DFT results

| formula | space group | case | functional | remark | result |
|---|---|---|---|---|---|
| SiH3Cl* → SiH3* + Cl* on I-precovered, Si-terminated NbSi2(10-12) (5.2 I/nm²) | - | surface cell area 1.53 nm² | RPBE//rev-vdW-DF2 | the saddle has no imaginary mode on a rigid slab; the surface itself rearranges; the layer rearranges into a higher form than its reference, and a lower one may exist; the reactant is unbound in this method, so this means little | activation barrier from the adsorbed reactant 0.61 eV |
| anatase (TiO2) | - | substitutional Mn on the Ti site, charge +1, spin 2, about Cs symmetry, nucleus: O with 1 Mn at 1.84 Å and 2 Ti at 1.95 to 1.99 Å, 1.84 Å from the atom with the most spin | hybrid DFT (HSE06) | a lower, rearranged state exists; a state with opposed spins is lower; the ground state is unsure | isotropic ¹⁷O hyperfine coupling a 1.94 MHz; axial ¹⁷O hyperfine coupling b (A∥ = a + 2b) 2.95 MHz; quadrupole coupling eQVzz/h of ¹⁷O -4.35 MHz; field-gradient asymmetry η 0.32; net spin on the atom (in its Voronoi cell) 0.016 electrons; net s spin on the atom (in its PAW sphere) -0.001 electrons |
| zinc-blende GaAs | F-43m | Mn on Ga's site, charge 0, spin 2, about C3v symmetry, nucleus: Mn with 4 As at 2.50 to 2.52 Å, part of the defect and with the most spin | hybrid DFT (HSE06) | transition-metal guests' couplings missed their lab check; the orbital term is left out, and may be large | principal ⁵⁵Mn hyperfine value (smallest in size) -71.5 MHz; principal ⁵⁵Mn hyperfine value (middle in size) -71.5 MHz; principal ⁵⁵Mn hyperfine value (largest in size) -84.4 MHz; core-polarization part of the isotropic ⁵⁵Mn hyperfine coupling -276 MHz |
| AlCl3 coadsorbed with a pre-existing Cp adlayer (3.7 per nm²) on Al/Ni-terminated NiAl(110) | - | surface cell area 1.64 nm² | optB88-vdW//rev-vdW-DF2 | the same calculation in rev-vdW-DF2 missed its lab check on clean surfaces; an adsorbed state may be short-lived | adsorption energy (negative if bound) -1.31 eV |
| atomic chlorine adsorbed on the Al–Co-terminated (110) surface of CoAl | - | Cl areal density 1.5 nm⁻², minimum-energy site | r2SCAN+rVV10 on rescaled rev-vdW-DF2 geometries | the same calculation in rev-vdW-DF2 missed its lab check on pure metals; the slab may have a lower magnetic state | adsorption energy (Cl taken from gaseous HCl minus ½ H2, negative if exothermic) -1.62 eV |
| amorphous Ga-Zn-O with Ga:Zn = 1:5 | - | Zn atom (bonded to 4 O at 1.88 to 2.06 Å), quenched structure 5, no defects | DFT (r2SCAN) | such values missed their lab check; a learned potential made the glass | quadrupole coupling C_Q of ⁶⁷Zn 22.5 MHz; field-gradient asymmetry η 0.59 |
| C1 Si1 | F-43m | [211] tensile deformation with full transverse and shear relaxation | HSE06 on r2SCAN geometries | on a coarse k-mesh that may miss the band edges | band gap (at r2SCAN's highest stress) 1.80 eV |
| AlSb (space group F-43m) doped with 2.7×10²⁰ cm⁻³ Sn occupying 1.56% of the Al sublattice | - | neutral dopants in a periodic supercell, lattice constants fixed at the undoped r2SCAN+rVV10 values, without SOC | LAK on r2SCAN geometries | not checked against measurements | calculated mean energy of the majority-spin impurity band in the gap (above the valence band edge) 1.45 eV; calculated bottom of the majority-spin impurity band in the gap (above the valence band edge) 1.18 eV; calculated top of the majority-spin impurity band in the gap (above the valence band edge) 1.52 eV; filling of the majority-spin impurity band in the gap 87 %; share on Sn of the majority-spin impurity band in the gap 20 %; share on Sn's neighbors of the majority-spin impurity band in the gap 48 % |
| F on N's site with added H near the interface of Al2O3 on GaN(0001) | - | d = 0.4 Å into GaN, interface 1: Ga-polar GaN(0001)/Al2O3 | hybrid DFT (HSE06) | one site in one model | net spin moment (charge state -1) 0.00 μB |
| amorphous indium gallium zinc oxide with an atomic ratio of In:Ga:Zn = 1:3:6 | - | Zn atom (bonded to 4 O; 3.64 Å from the defect) at interstitial H (charge -1; as a hydroxyl; nearest metals Ga at 2.5 Å, Zn at 2.5 Å, In at 3.0 Å, In at 3.0 Å and Ga at 3.0 Å) | DFT (r2SCAN) | such values missed their lab check; a learned potential made the glass; it may ionize in a larger cell; metals trap two of the electrons, and in HSE06 such forms are almost never as stable as charge +1; the sign means little, as η is near 1 | quadrupole coupling C_Q of ⁶⁷Zn -12.7 MHz; field-gradient asymmetry η 0.91 |
| clean Ge(100)-p(2×2) with buckled dimers | - | C atom (bonded to 3 H and Ga; one of 3 alike) of intact adsorbed GaMe3, areal coverage of 0.78 per square nanometer | r2SCAN+rVV10 | at best metastable, as a reacted form is lower | bond length C-H 1.09 Å; bond length C-Ga 1.99 Å; height above the adsorbate-free surface's top heavy atom 1.8 Å |
| CH3N(CH2)CH2* → CH2N(CH2)CH2* + H* on Pt(111) | - | - | harmonic transition-state theory on rev-vdW-DF2 | this method missed its lab check on barriers | log10 of the forward rate constant in s⁻¹ (200 °C) 7.5; log10 of the forward rate constant in s⁻¹ (300 °C) 8.5; log10 of the forward rate constant in s⁻¹ (400 °C) 9.3; log10 of the backward rate constant in s⁻¹ (300 °C, per site at unit coverages) 4.5 |